First-principles data

Task: estimate the DFT (PBEsol) result for 2H-CuGaO2 (P63/mmc) (+1.5% biaxial strain in the (0001) plane).
Answer: computed band gap 0.87 eV
Measurements on unstrained CuGaO2 (phase not stated) find an optical gap of 3.6 eV (direct absorption edge, at F and L points).